- h-BN, aluminum–vacancy complex (Al(B)–V(N)), at the measured lattice, charge 0, spin 1/2, about C2 symmetry, nucleus: N with 3 B at 1.43 to 1.46 Å, 1.43 Å from the atom with the most spin, mean of 2 alike: PBEsol on HSE06 geometries isotropic part of the nitrogen-14 hyperfine tensor 1.78 MHz, ¹⁴N anisotropic hyperfine constant b (A∥ = a + 2b) 0.78 MHz, CQ(¹⁴N) -0.36 MHz, Voronoi spin population of the atom 0.006 electrons
- ligand-exchange intermediate for Mo(CH3)2Cl2(g) + Al(CH3)3(g) → Mo(CH3)3Cl(g) + Al(CH3)2Cl(g), multiplicity = 3, bonds present: both old and new: ωB97X-D3(BJ) separation of the aluminum and chlorine atoms between which the reaction forms a bond 2.23 Å, Mayer bond order for the aluminum–chlorine bond established in the course of the reaction 0.69
- Zr(C2H5)F3 adsorbed on Al-terminated D023-ZrAl3(110): rev-vdW-DF2 minimum bond length from adsorbed-species zirconium to surface aluminum 2.90 Å, shortest Zr(adsorbate)–Zr(surface) bond length 2.91 Å, minimum bond length from adsorbed-species carbon to surface aluminum 2.22 Å, minimum bond length from adsorbed-species fluorine to surface aluminum 1.89 Å, d(Zr–C) in the adsorbate 2.41 Å, intramolecular C–C bond length of the adsorbed species 1.54 Å
- amorphous oxide of Ga and Zn in the atomic ratio 1:2, O atom (neighbours Ga at 1.85 Å (which has 4 O), Ga at 1.91 Å (3 O), Zn at 1.94 Å (4 O); 3.21 Å from the defect) at an O vacancy (charge 0; the missing O was bonded to 3 Ga; nearest metals Ga at 1.4 Å, Ga at 1.7 Å, Ga at 2.4 Å, Zn at 3.4 Å and Zn at 3.7 Å): DFT-r2SCAN (remark: not checked against measurements; a learned potential made the glass; includes a lasting rearrangement of the glass; with the core hole its sign may differ) O 1s binding energy shift without final-state effects, relative to the O average in the defect-free film 0.01 eV, initial-state chemical shift of the O 1s XPS binding energy from the same atom's defect-free value -0.52 eV
- amorphous oxide of In and Ga in the atomic ratio 1:2, In atom (bonded to 5 O; 3.56 Å from the defect) at an O vacancy with two H 3.5 and 4.1 Å away (charge 0; as two H on metals; the missing O was bonded to 1 In and 2 Ga; the metals nearest to the vacant site are Ga at 2.0 Å, In at 2.0 Å, Ga at 2.3 Å, In at 3.0 Å and In at 3.5 Å): HSE06 on r2SCAN geometries (remark: such values missed their lab check, which had only other elements; a learned potential made the glass) QCC C_Q for In-115 -126 MHz
- monoclinic Ga2O3, iron–zinc complex (Fe(Ga)–Zn(Ga)), charge -1, spin 5/2, on the Ga site with 4 O at a mean 1.84 Å and the Ga site with 6 O at a mean 2.00 Å, about C1 symmetry, nucleus: Ga with 6 O at 1.89 to 2.09 Å, 3.02 Å from the atom with the most spin: PBEsol on HSE06 geometries (remark: the isotropic part lacks core polarization) Fermi contact term for ⁶⁹Ga 13.8 MHz, axial hyperfine coupling constant b of ⁶⁹Ga (with A∥ = a + 2b) 0.99 MHz
- hexagonal GaN, tantalum at an interstitial site (Ta(i)), μ_tot(q = +3) = 0 μB, μ_tot(q = +2) = 1 μB: DD-r2SCAN (remark: the same atoms are lower as another defect) generalised configuration coordinate offset ΔQ between the +3 and +2 charge states 4.30 amu^½ Å, maximum atomic displacement between charge states +3 and +2 0.28 Å
- the reaction Co(tmeda)Cl2* → Co(tmeda)Cl* + Cl* on Si-terminated CoSi2(111) precovered with 8.1 Cl per nm², 1.49 nm² cell, tmeda: tetramethylethylenediamine: RPBE//rev-vdW-DF2 (remark: the surface itself rearranges; the barrier may be far too high, as the path may not begin at the reactant's lowest pose; only an estimate, as no saddle converged) activation energy (Ea) relative to the adsorbed reactant state 2.42 eV
- gaseous Ga(NH2)(NHtBu)2, name: amidobis(tert-butylamido)gallium: G0W0@ωB97X-D3(BJ)//ωB97X-D3(BJ) electron binding energy of occupied level 1, numbered downward from the highest with degenerate levels taken together 8.2 eV
- anatase-phase TiO2 with 1 Pb substituted for Ti and 1 O atom removed in a cell of 16 formula units, zero-stress geometry in Pm, lowest-energy atomic arrangement found, directions of the perfect anatase cell, taking a ≤ b: r2SCAN+rVV10 (remark: this method missed its lab check; the cell is polar, so this may be a frozen ferroelectric's response) proportion of the ionic dielectric response along c arising from the soft phonon 0.28
- a-SiO2 surface with OH coverage of 4.1 nm⁻², etch step (*O)2SiF2 + SF4(g) → (*O)SiF3 + *OSF3 (SF4 breaking the Si-O back bond; once the site has reacted with 1 HF), attack on the 1.61 Å bond of the Si with pre-reaction bonds to F (1.57, 1.58 Å) and O (1.59, 1.61 Å), in a cell of 1.45 nm²: r2SCAN+rVV10 (remark: one patch of a glass that a learned potential made; one site of one small amorphous model; the surface is metastable, as it has a lower form) E_HOMO − E_vac of the slab before reaction -8.03 eV, LUMO level of the slab before the etch step (E_vac = 0) -1.70 eV, Δμ⊥ per cell (initial surface → adsorbed products, outward positive) -0.04 e Å
- aqueous-phase silicon–nitrogen bond hydrolysis assisted by NH3 in silicon nitride modeled as the Si(NH2)2F-N(SiH3)2 cluster, 3 additional explicit H₂O, etchant at 1 mol L⁻¹, associative reaction path: ωB97M-V/SMD//B3LYP-D4 (remark: this method missed its lab check) Gibbs free energy change from the separated reactants to the product complex at 25 °C -41.7 kJ/mol
- 4H-SiC, substitutional cobalt impurity at the silicon site (Co(Si)), polytype 4H, h site of the Si sublattice, defect charge +1: PBEsol (partly with r2SCAN force constants) + T-matrix (remark: not checked against measurements; the defect's scattering is probably a little low; a charged defect's resonance can depend on the cell's size; from a small supercell, whose images affect the defect strongly) first (lowest) phonon-scattering resonance frequency, from phase shifts, whether sharp or broad 6.5 THz
- orthorhombic Sb2Se3, substitutional tantalum impurity at the antimony site (Ta(Sb)), at the 4c position, 5 × Se at ⟨d⟩ = 2.84 Å: r2SCAN+rVV10 (remark: the spin is unsure; this charge state isn't settled) Ta local moment for q = +1 (PAW sphere) 0.50 μ_B
- ordered In0.5Ga0.5As, lattice Ga atom given an initial recoil energy, CuAu ordering of the zinc blende lattice, 4-fold coordinated by As, 144-atom cell, 0 K, [-0.75 1 0.93] recoil 65° away from the closest bond, line 2.0 Å from the In atom 3.6 Å ahead, one 8.29 eV event: r2SCAN molecular dynamics distance of the primary knock-on atom (PKA) from its initial position at 653.15 fs 4.90 Å
- the gas-phase oxidative addition IrCl3 + CH4 → IrH(CH3)Cl3: ωB97X-D3(BJ) transition-state entropy at 298 K and 1 bar (relative to the separated reactants, triplet path) -141.3 J/(mol K), zero-point contribution to the transition-state enthalpy (relative to the separated reactants, triplet path) -3.1 kJ/mol